Simulation summary

Formula; Space group; System; Theory; Remark; Result; experiment
ScAlN2; C2/m; -; GGA-PBE; -; enthalpy of formation -1.45 eV/atom; -
LiAlS2; P3m1; (11-20) surface, 11.3 Å film; GGA-PBE; doubtful: it includes the strain energy of another functional's geometry; γ_surf 0.26 J m-2; -
orthorhombic intermetallic TaW; Cmmm; (010) slab, 4.6 Å film; GGA-PBE; -; electronic density of states near the Fermi level (within about 0.2 eV) 1.276 states/eV per atom; -
aluminum arsenide (AlAs); -; (110) slab, 14.1 Å film; MS2; -; conduction band minimum below the vacuum level 4.51 eV; AlAs (zincblende, F-43m): electron affinity = 3.5 eV (298 K)
trigonal Al3Sb2As; P3m1; (11-20) slab, 4.3 Å film; SCAN; -; ionization energy 5.51 eV; -
anatase TiO2; I41/amd; (110) surface, 5.3 Å film; GGA-PBE; -; conduction band minimum below the vacuum level 4.33 eV; TiO2 (anatase, I41/amd): electron affinity = 4.1 eV (conduction band minimum relative to vacuum)
tetragonal In3P2As; I-4m2; (100) slab, 4.3 Å film; PBE+D3(BJ); doubtful: it includes the strain energy of another functional's geometry; γ_surf 0.62 J m-2; -
trigonal indium gallium phosphide (In2GaP3); P3m1; (11-20) slab, 6.1 Å film; r²SCAN; -; conduction band minimum below the vacuum level 4.62 eV; -
orthorhombic intermetallic FeCo2Pt; Pmmm; (110) slab, 8.4 Å film; r²SCAN; -; "electronic density of states near the Fermi level (within about 0.2 eV) 0.806 states/eV per atom; spin polarisation in the vicinity of the Fermi level -65.01 %; maximum spin magnetic moment on a single atom 3.119 Bohr magnetons"; -
TaSe2; C2/m; sheet, 1 layer; GGA-PBE; -; electronic density of states near the Fermi level (within about 0.2 eV) 0.514 states/eV per atom; -
fcc Tc; -; (001) slab, 15.5 Å film; LDA; doubtful: it includes the strain energy of another functional's geometry; γ_surf 3.48 J m-2; -
trigonal intermetallic CoAgAl; P3m1; (11-20) slab, 7.0 Å film; r²SCAN; -; electron work function 4.29 eV; -
orthorhombic TaBi2SbO8; Immm; -; MACE-MPA-0 (machine-learned potential); -; enthalpy of formation -1.87 eV/atom; -
Rb2O6IBr; R3m; -; GGA-PBEsol; -; enthalpy of formation -0.90 eV/atom; -
monoclinic Ag2CsCl2I; P2_1/m; -; GGA-PBEsol; -; "Voigt–Reuss–Hill shear modulus 3.96 GPa; Young's modulus (Voigt–Reuss–Hill average) 10.60 GPa; ν_VRH 0.338; longitudinal acoustic velocity (polycrystalline average) 1.840 km/s; vt (polycrystal) 0.911 km/s; elastic Debye temperature θD 96.19 K"; -
monoclinic GaInScYN4; P2/m; -; LDA; -; "direction-averaged optical dielectric constant 9.156; isotropically averaged refractive index n(λ → ∞) 3.026"; -
Sn4GeS3Te2; R3m; (010) surface, 8.3 Å film; HSE; -; calculated minimum vertical band gap 1.352 eV; -
Zn2PI; R3m; -; revPBE+D3(BJ); -; calculated minimum vertical band gap 0.951 eV; -
monoclinic intermetallic Co3Pd2; C2/m; -; SevenNet-0 (machine-learned potential); -; enthalpy of formation 0.07 eV/atom; -
MnP-type WP; -; -; PBE+rVV10L; -; electronic density of states near the Fermi level (within about 0.2 eV) 0.415 states/eV per atom; -
CsCl-type KCl; -; (110) slab, 13.2 Å film; LDA; doubtful: it includes the strain energy of another functional's geometry; γ_surf 0.29 J m-2; KCl (Fm-3m): surface energy = 0.11 J/m² (298 K)
trigonal lanthanum yttrium lutetium oxide (La2YLuO6); P3m1; -; HSE06@PBE; doubtful; calculated energy gap 5.57 eV; -
rhombohedral InCuSSe; R3m; -; GGA-PBE; without LO-TO splitting; maximum zone-center phonon frequency (no LO-TO splitting) 316 cm⁻¹; -
tetragonal In2BP2As; I-4m2; As_B⁰, 30-atom cell; LAK; doubtful; electronic density of states near the Fermi level (within about 0.4 eV) 0.207 states/eV per atom; -